* monoclinic Nb$_2$AlN$_3$ in C2/m: DFT-PBEsol a-axis length 10.36 Å, unit cell dimension b 2.940 Å, unit-cell edge length c 8.552 Å